DFT results

Calculations on the lanthanum bismuth oxide La₄Bi₂O₉ [P1] with AMSET without the carriers' screening of phonons (r²SCAN's bands fitted to HSE06's, with spin-orbit coupling) yield a Fröhlich scattering fraction for electrons in the impurity-free crystal at 900 K of 95 %, an n-type power factor anisotropy at 900 K (AMSET, best-axis peak over worst-axis value at the same doping) of 4.7, an AMSET-calculated best-axis power factor (PF) at 900 K, maximized over electron concentration of 1.4 μW/(cm K²), an electrical conductivity at an electron concentration of 10¹⁹ cm⁻³ and 900 K (AMSET) of 1 S/cm and an electron drift mobility μ computed using AMSET at a carrier density of 10¹⁹ cm⁻³ and 900 K of 0.0 cm²/Vs.

Calculations on ε-In₂S₃ with AMSET without the carriers' screening of phonons (r²SCAN's bands fitted to HSE06's, with spin-orbit coupling) yield a Fröhlich scattering fraction for electrons in the impurity-free crystal at 900 K of 97 %, an n-type power factor anisotropy at 900 K (AMSET, best-axis peak over worst-axis value at the same doping) of 1.0, an AMSET-calculated best-axis power factor (PF) at 900 K, maximized over electron concentration of 4.2 μW/(cm K²), an electrical conductivity at an electron concentration of 10¹⁹ cm⁻³ and 900 K (AMSET) of 126 S/cm and an electron drift mobility μ computed using AMSET at a carrier density of 10¹⁹ cm⁻³ and 900 K of 79 cm²/Vs.

Calculations on the bismuth magnesium telluride Bi₂MgTe₄ [R3̄m] with AMSET without the carriers' screening of phonons (r²SCAN's bands fitted to HSE06's, with spin-orbit coupling) yield a Fröhlich scattering fraction for electrons in the impurity-free crystal at 900 K of 95 %, an n-type power factor anisotropy at 900 K (AMSET, best-axis peak over worst-axis value at the same doping) of 6.0, an AMSET-calculated best-axis power factor (PF) at 900 K, maximized over electron concentration of 16.6 μW/(cm K²), an electrical conductivity at an electron concentration of 10¹⁹ cm⁻³ and 900 K (AMSET) of 94 S/cm and an electron drift mobility μ computed using AMSET at a carrier density of 10¹⁹ cm⁻³ and 900 K of 30 cm²/Vs.

With AMSET without the carriers' screening of phonons (r²SCAN's bands fitted to HSE06's, with spin-orbit coupling), we obtain for MgHg2Se3 [Imm2] a Fröhlich scattering fraction for electrons in the impurity-free crystal at 900 K of 97 %, an n-type power factor anisotropy at 900 K (AMSET, best-axis peak over worst-axis value at the same doping) of 1.1, an AMSET-calculated best-axis power factor (PF) at 900 K, maximized over electron concentration of 3.8 μW/(cm K²), an electrical conductivity at an electron concentration of 10¹⁹ cm⁻³ and 900 K (AMSET) of 121 S/cm and an electron drift mobility μ computed using AMSET at a carrier density of 10¹⁹ cm⁻³ and 900 K of 76 cm²/Vs.

With AMSET without the carriers' screening of phonons (r²SCAN's bands fitted to HSE06's, with spin-orbit coupling), we obtain for RbMg4P3 [P4/mmm] a Fröhlich scattering fraction for electrons in the impurity-free crystal at 900 K of 98 %, an n-type power factor anisotropy at 900 K (AMSET, best-axis peak over worst-axis value at the same doping) of 6.0, an AMSET-calculated best-axis power factor (PF) at 900 K, maximized over electron concentration of 7.6 μW/(cm K²), an electrical conductivity at an electron concentration of 10¹⁹ cm⁻³ and 900 K (AMSET) of 16 S/cm and an electron drift mobility μ computed using AMSET at a carrier density of 10¹⁹ cm⁻³ and 900 K of 10 cm²/Vs.

Calculations on Sr₄SeS₃ [C2/m] with AMSET without the carriers' screening of phonons (r²SCAN's bands fitted to HSE06's, with spin-orbit coupling) yield a Fröhlich scattering fraction for electrons in the impurity-free crystal at 900 K of 98 %, an n-type power factor anisotropy at 900 K (AMSET, best-axis peak over worst-axis value at the same doping) of 1.5, an AMSET-calculated best-axis power factor (PF) at 900 K, maximized over electron concentration of 11.1 μW/(cm K²), an electrical conductivity at an electron concentration of 10¹⁹ cm⁻³ and 900 K (AMSET) of 13 S/cm and an electron drift mobility μ computed using AMSET at a carrier density of 10¹⁹ cm⁻³ and 900 K of 8 cm²/Vs.

With AMSET without the carriers' screening of phonons (r²SCAN's bands fitted to HSE06's, with spin-orbit coupling), we obtain for the lanthanum molybdenum oxide La₂Mo₃O₁₂ [C2/c] a Fröhlich scattering fraction for electrons in the impurity-free crystal at 900 K of 98 %, an n-type power factor anisotropy at 900 K (AMSET, best-axis peak over worst-axis value at the same doping) of 2.9, an AMSET-calculated best-axis power factor (PF) at 900 K, maximized over electron concentration of 1.1 μW/(cm K²), an electrical conductivity at an electron concentration of 10¹⁹ cm⁻³ and 900 K (AMSET) of 0.00 S/cm and an electron drift mobility μ computed using AMSET at a carrier density of 10¹⁹ cm⁻³ and 900 K of 0.0 cm²/Vs.

With r²SCAN, we obtain for Be2SnGeAs4 [I-4] (temperature: 900, carriers: electrons, doping: 19) a Fröhlich scattering fraction for electrons in the impurity-free crystal at 900 K of 89 %, an intrinsic electron–polar-phonon scattering rate at 900 K of 39.7 per ps, an electrical conductivity at an electron concentration of 10¹⁹ cm⁻³ and 900 K (AMSET) of 100 S/cm, a CBM deformation potential E_def of 1.8 eV, an ε_inf specified in the AMSET settings of 11.4 and an ε_static as supplied to AMSET of 12.8.

Calculations on Ag2InGaS4 [I-4] with AMSET without the carriers' screening of phonons (r²SCAN's bands fitted to HSE06's, with spin-orbit coupling) yield a Fröhlich scattering fraction for electrons in the impurity-free crystal at 900 K of 92 %, an n-type power factor anisotropy at 900 K (AMSET, best-axis peak over worst-axis value at the same doping) of 1.0, an AMSET-calculated best-axis power factor (PF) at 900 K, maximized over electron concentration of 5.0 μW/(cm K²), an electrical conductivity at an electron concentration of 10¹⁹ cm⁻³ and 900 K (AMSET) of 80 S/cm and an electron drift mobility μ computed using AMSET at a carrier density of 10¹⁹ cm⁻³ and 900 K of 50 cm²/Vs.

With AMSET without the carriers' screening of phonons (r²SCAN's bands fitted to HSE06's, without spin-orbit coupling), we obtain for CdAlBiTe [R3m] (temperature: 900, bands: hse06, carriers: electrons, doping: 19) a Fröhlich scattering fraction for electrons in the impurity-free crystal at 900 K of 89 %, an intrinsic electron–polar-phonon scattering rate at 900 K of 25.0 per ps and a Seebeck coefficient calculated with AMSET at 900 K and an electron concentration of 10¹⁹ cm⁻³ of -106 μV/K.

Calculations on InGeTe₃ [P3̄1m] (temperature: 900, carriers: electrons, doping: 19) with r²SCAN yield a Fröhlich scattering fraction for electrons in the impurity-free crystal at 900 K of 90 %, an intrinsic electron–polar-phonon scattering rate at 900 K of 130.9 per ps, a CBM deformation potential E_def of 2.4 eV and an ε_inf specified in the AMSET settings of 11.8.

Calculations on perovskite LaZrO₂N with AMSET without the carriers' screening of phonons (r²SCAN's bands fitted to HSE06's, with spin-orbit coupling) yield a Fröhlich scattering fraction for electrons in the impurity-free crystal at 900 K of 99 %, an n-type power factor anisotropy at 900 K (AMSET, best-axis peak over worst-axis value at the same doping) of 2.7, an AMSET-calculated best-axis power factor (PF) at 900 K, maximized over electron concentration of 10.3 μW/(cm K²), an electrical conductivity at an electron concentration of 10¹⁹ cm⁻³ and 900 K (AMSET) of 10 S/cm and an electron drift mobility μ computed using AMSET at a carrier density of 10¹⁹ cm⁻³ and 900 K of 6 cm²/Vs.

With AMSET without the carriers' screening of phonons (r²SCAN's bands fitted to HSE06's, with spin-orbit coupling), we obtain for YVO4 [I41/amd] a Fröhlich scattering fraction for electrons in the impurity-free crystal at 900 K of 100 %, an n-type power factor anisotropy at 900 K (AMSET, best-axis peak over worst-axis value at the same doping) of 1.3, an AMSET-calculated best-axis power factor (PF) at 900 K, maximized over electron concentration of 2.9 μW/(cm K²), an electrical conductivity at an electron concentration of 10¹⁹ cm⁻³ and 900 K (AMSET) of 3 S/cm and an electron drift mobility μ computed using AMSET at a carrier density of 10¹⁹ cm⁻³ and 900 K of 2 cm²/Vs.

With AMSET without the carriers' screening of phonons (r²SCAN's bands fitted to HSE06's, with spin-orbit coupling), we obtain for 1T-SnSe2 [P-3m1] a Fröhlich scattering fraction for electrons in the impurity-free crystal at 900 K of 88 %, an n-type power factor anisotropy at 900 K (AMSET, best-axis peak over worst-axis value at the same doping) of 2.1, an AMSET-calculated best-axis power factor (PF) at 900 K, maximized over electron concentration of 33.8 μW/(cm K²), an electrical conductivity at an electron concentration of 10¹⁹ cm⁻³ and 900 K (AMSET) of 44 S/cm and an electron drift mobility μ computed using AMSET at a carrier density of 10¹⁹ cm⁻³ and 900 K of 27 cm²/Vs.

With AMSET without the carriers' screening of phonons (r²SCAN's bands fitted to HSE06's, with spin-orbit coupling), we obtain for CaSc2O4 [Pnma] a Fröhlich scattering fraction for electrons in the impurity-free crystal at 900 K of 100 %, an n-type power factor anisotropy at 900 K (AMSET, best-axis peak over worst-axis value at the same doping) of 8.0, an AMSET-calculated best-axis power factor (PF) at 900 K, maximized over electron concentration of 4.8 μW/(cm K²), an electrical conductivity at an electron concentration of 10¹⁹ cm⁻³ and 900 K (AMSET) of 4 S/cm and an electron drift mobility μ computed using AMSET at a carrier density of 10¹⁹ cm⁻³ and 900 K of 3 cm²/Vs.

With AMSET without the carriers' screening of phonons (r²SCAN's bands fitted to HSE06's, with spin-orbit coupling), we obtain for the copper beryllium gallium telluride CuBe₂GaTe₄ [I4̄2m] a Fröhlich scattering fraction for electrons in the impurity-free crystal at 900 K of 97 %, an n-type power factor anisotropy at 900 K (AMSET, best-axis peak over worst-axis value at the same doping) of 1.1, an AMSET-calculated best-axis power factor (PF) at 900 K, maximized over electron concentration of 12.9 μW/(cm K²), an electrical conductivity at an electron concentration of 10¹⁹ cm⁻³ and 900 K (AMSET) of 85 S/cm and an electron drift mobility μ computed using AMSET at a carrier density of 10¹⁹ cm⁻³ and 900 K of 53 cm²/Vs.

Calculations on ThGeO4 [I41/amd] with AMSET without the carriers' screening of phonons (r²SCAN's bands fitted to HSE06's, with spin-orbit coupling) yield a Fröhlich scattering fraction for electrons in the impurity-free crystal at 900 K of 98 %, an n-type power factor anisotropy at 900 K (AMSET, best-axis peak over worst-axis value at the same doping) of 1.6, an AMSET-calculated best-axis power factor (PF) at 900 K, maximized over electron concentration of 2.7 μW/(cm K²), an electrical conductivity at an electron concentration of 10¹⁹ cm⁻³ and 900 K (AMSET) of 8 S/cm and an electron drift mobility μ computed using AMSET at a carrier density of 10¹⁹ cm⁻³ and 900 K of 5 cm²/Vs.

With AMSET without the carriers' screening of phonons (r²SCAN's bands fitted to HSE06's, with spin-orbit coupling), we obtain for columbite-type MgV₂O₆ a Fröhlich scattering fraction for electrons in the impurity-free crystal at 900 K of 98 %, an n-type power factor anisotropy at 900 K (AMSET, best-axis peak over worst-axis value at the same doping) of 4.9, an AMSET-calculated best-axis power factor (PF) at 900 K, maximized over electron concentration of 2.1 μW/(cm K²), an electrical conductivity at an electron concentration of 10¹⁹ cm⁻³ and 900 K (AMSET) of 0.00 S/cm and an electron drift mobility μ computed using AMSET at a carrier density of 10¹⁹ cm⁻³ and 900 K of 0.0 cm²/Vs.

Calculations on perovskite CdSnO₃ with AMSET without the carriers' screening of phonons (r²SCAN's bands fitted to HSE06's, with spin-orbit coupling) yield a Fröhlich scattering fraction for electrons in the impurity-free crystal at 900 K of 99 %, an n-type power factor anisotropy at 900 K (AMSET, best-axis peak over worst-axis value at the same doping) of 1.0, an AMSET-calculated best-axis power factor (PF) at 900 K, maximized over electron concentration of 2.3 μW/(cm K²), an electrical conductivity at an electron concentration of 10¹⁹ cm⁻³ and 900 K (AMSET) of 30 S/cm and an electron drift mobility μ computed using AMSET at a carrier density of 10¹⁹ cm⁻³ and 900 K of 19 cm²/Vs.

With AMSET without the carriers' screening of phonons (r²SCAN's bands fitted to HSE06's, with spin-orbit coupling), we obtain for B2AsP [I-42d] a Fröhlich scattering fraction for electrons in the impurity-free crystal at 900 K of 22 %, an n-type power factor anisotropy at 900 K (AMSET, best-axis peak over worst-axis value at the same doping) of 1.1, an AMSET-calculated best-axis power factor (PF) at 900 K, maximized over electron concentration of 144.2 μW/(cm K²), an electrical conductivity at an electron concentration of 10¹⁹ cm⁻³ and 900 K (AMSET) of 250 S/cm and an electron drift mobility μ computed using AMSET at a carrier density of 10¹⁹ cm⁻³ and 900 K of 156 cm²/Vs.

With AMSET without the carriers' screening of phonons (r²SCAN's bands fitted to HSE06's, with spin-orbit coupling), we obtain for the indium gallium oxide In₃GaO₆ [R3̄] a Fröhlich scattering fraction for electrons in the impurity-free crystal at 900 K of 99 %, an n-type power factor anisotropy at 900 K (AMSET, best-axis peak over worst-axis value at the same doping) of 1.1, an AMSET-calculated best-axis power factor (PF) at 900 K, maximized over electron concentration of 3.0 μW/(cm K²), an electrical conductivity at an electron concentration of 10¹⁹ cm⁻³ and 900 K (AMSET) of 38 S/cm and an electron drift mobility μ computed using AMSET at a carrier density of 10¹⁹ cm⁻³ and 900 K of 23 cm²/Vs.

With AMSET without the carriers' screening of phonons (r²SCAN's bands fitted to HSE06's, with spin-orbit coupling), we obtain for the cadmium zinc selenide Cd₃ZnSe₄ [P4̄3m] a Fröhlich scattering fraction for electrons in the impurity-free crystal at 900 K of 95 %, an n-type power factor anisotropy at 900 K (AMSET, best-axis peak over worst-axis value at the same doping) of 1.0, an AMSET-calculated best-axis power factor (PF) at 900 K, maximized over electron concentration of 4.6 μW/(cm K²), an electrical conductivity at an electron concentration of 10¹⁹ cm⁻³ and 900 K (AMSET) of 128 S/cm and an electron drift mobility μ computed using AMSET at a carrier density of 10¹⁹ cm⁻³ and 900 K of 80 cm²/Vs.

With AMSET without the carriers' screening of phonons (r²SCAN's bands fitted to HSE06's, with spin-orbit coupling), we obtain for tetragonal BaO2 [I4/mmm] a Fröhlich scattering fraction for electrons in the impurity-free crystal at 900 K of 100 %, an n-type power factor anisotropy at 900 K (AMSET, best-axis peak over worst-axis value at the same doping) of 4.1, an AMSET-calculated best-axis power factor (PF) at 900 K, maximized over electron concentration of 3.4 μW/(cm K²), an electrical conductivity at an electron concentration of 10¹⁹ cm⁻³ and 900 K (AMSET) of 6 S/cm and an electron drift mobility μ computed using AMSET at a carrier density of 10¹⁹ cm⁻³ and 900 K of 3 cm²/Vs.

With AMSET without the carriers' screening of phonons (r²SCAN's bands fitted to HSE06's, with spin-orbit coupling), we obtain for Cu₂Cd₃(PO₄)₄ [P1] a Fröhlich scattering fraction for electrons in the impurity-free crystal at 900 K of 92 %, an n-type power factor anisotropy at 900 K (AMSET, best-axis peak over worst-axis value at the same doping) of 23.5, an AMSET-calculated best-axis power factor (PF) at 900 K, maximized over electron concentration of 0.4 μW/(cm K²), an electrical conductivity at an electron concentration of 10¹⁹ cm⁻³ and 900 K (AMSET) of 0.00 S/cm and an electron drift mobility μ computed using AMSET at a carrier density of 10¹⁹ cm⁻³ and 900 K of 0.0 cm²/Vs.

With AMSET without the carriers' screening of phonons (r²SCAN's bands fitted to HSE06's, with spin-orbit coupling), we obtain for α-Zn₃V₂O₈ a Fröhlich scattering fraction for electrons in the impurity-free crystal at 900 K of 99 %, an n-type power factor anisotropy at 900 K (AMSET, best-axis peak over worst-axis value at the same doping) of 3.3, an AMSET-calculated best-axis power factor (PF) at 900 K, maximized over electron concentration of 1.9 μW/(cm K²), an electrical conductivity at an electron concentration of 10¹⁹ cm⁻³ and 900 K (AMSET) of 0.00 S/cm and an electron drift mobility μ computed using AMSET at a carrier density of 10¹⁹ cm⁻³ and 900 K of 0.0 cm²/Vs.

Calculations on the yttrium scandium sulfide YSc₃S₆ [P2₁/m] with AMSET without the carriers' screening of phonons (r²SCAN's bands fitted to HSE06's, with spin-orbit coupling) yield a Fröhlich scattering fraction for electrons in the impurity-free crystal at 900 K of 97 %, an n-type power factor anisotropy at 900 K (AMSET, best-axis peak over worst-axis value at the same doping) of 12.5, an AMSET-calculated best-axis power factor (PF) at 900 K, maximized over electron concentration of 10.7 μW/(cm K²), an electrical conductivity at an electron concentration of 10¹⁹ cm⁻³ and 900 K (AMSET) of 9 S/cm and an electron drift mobility μ computed using AMSET at a carrier density of 10¹⁹ cm⁻³ and 900 K of 6 cm²/Vs.

With AMSET without the carriers' screening of phonons (r²SCAN's bands fitted to HSE06's, with spin-orbit coupling), we obtain for the lanthanum gallium oxide La₃GaO₆ [Cmc2₁] a Fröhlich scattering fraction for electrons in the impurity-free crystal at 900 K of 100 %, an n-type power factor anisotropy at 900 K (AMSET, best-axis peak over worst-axis value at the same doping) of 2.1, an AMSET-calculated best-axis power factor (PF) at 900 K, maximized over electron concentration of 1.4 μW/(cm K²), an electrical conductivity at an electron concentration of 10¹⁹ cm⁻³ and 900 K (AMSET) of 5 S/cm and an electron drift mobility μ computed using AMSET at a carrier density of 10¹⁹ cm⁻³ and 900 K of 3 cm²/Vs.

With AMSET without the carriers' screening of phonons (r²SCAN's bands fitted to HSE06's, with spin-orbit coupling), we obtain for the zinc indium gallium oxide ZnInGaO₄ [R3m] a Fröhlich scattering fraction for electrons in the impurity-free crystal at 900 K of 98 %, an n-type power factor anisotropy at 900 K (AMSET, best-axis peak over worst-axis value at the same doping) of 1.0, an AMSET-calculated best-axis power factor (PF) at 900 K, maximized over electron concentration of 2.9 μW/(cm K²), an electrical conductivity at an electron concentration of 10¹⁹ cm⁻³ and 900 K (AMSET) of 33 S/cm and an electron drift mobility μ computed using AMSET at a carrier density of 10¹⁹ cm⁻³ and 900 K of 20 cm²/Vs.

With AMSET without the carriers' screening of phonons (r²SCAN's bands fitted to HSE06's, with spin-orbit coupling), we obtain for the magnesium mercury sulfide Mg₃HgS₄ [P4̄3m] a Fröhlich scattering fraction for electrons in the impurity-free crystal at 900 K of 96 %, an n-type power factor anisotropy at 900 K (AMSET, best-axis peak over worst-axis value at the same doping) of 1.0, an AMSET-calculated best-axis power factor (PF) at 900 K, maximized over electron concentration of 3.1 μW/(cm K²), an electrical conductivity at an electron concentration of 10¹⁹ cm⁻³ and 900 K (AMSET) of 33 S/cm and an electron drift mobility μ computed using AMSET at a carrier density of 10¹⁹ cm⁻³ and 900 K of 21 cm²/Vs.

With AMSET without the carriers' screening of phonons (r²SCAN's bands fitted to HSE06's, with spin-orbit coupling), we obtain for SnSe5 [C2/m] a Fröhlich scattering fraction for electrons in the impurity-free crystal at 900 K of 94 %, an n-type power factor anisotropy at 900 K (AMSET, best-axis peak over worst-axis value at the same doping) of 21.5, an AMSET-calculated best-axis power factor (PF) at 900 K, maximized over electron concentration of 31.2 μW/(cm K²), an electrical conductivity at an electron concentration of 10¹⁹ cm⁻³ and 900 K (AMSET) of 25 S/cm and an electron drift mobility μ computed using AMSET at a carrier density of 10¹⁹ cm⁻³ and 900 K of 15 cm²/Vs.

Calculations on the barium yttrium telluride BaY₂Te₄ [Pnma] with AMSET without the carriers' screening of phonons (r²SCAN's bands fitted to HSE06's, with spin-orbit coupling) yield a Fröhlich scattering fraction for electrons in the impurity-free crystal at 900 K of 97 %, an n-type power factor anisotropy at 900 K (AMSET, best-axis peak over worst-axis value at the same doping) of 7.5, an AMSET-calculated best-axis power factor (PF) at 900 K, maximized over electron concentration of 9.9 μW/(cm K²), an electrical conductivity at an electron concentration of 10¹⁹ cm⁻³ and 900 K (AMSET) of 16 S/cm and an electron drift mobility μ computed using AMSET at a carrier density of 10¹⁹ cm⁻³ and 900 K of 10 cm²/Vs.

With AMSET without the carriers' screening of phonons (r²SCAN's bands fitted to HSE06's, with spin-orbit coupling), we obtain for chalcopyrite CuBS₂ a Fröhlich scattering fraction for electrons in the impurity-free crystal at 900 K of 92 %, an n-type power factor anisotropy at 900 K (AMSET, best-axis peak over worst-axis value at the same doping) of 1.2, an AMSET-calculated best-axis power factor (PF) at 900 K, maximized over electron concentration of 32.7 μW/(cm K²), an electrical conductivity at an electron concentration of 10¹⁹ cm⁻³ and 900 K (AMSET) of 92 S/cm and an electron drift mobility μ computed using AMSET at a carrier density of 10¹⁹ cm⁻³ and 900 K of 57 cm²/Vs.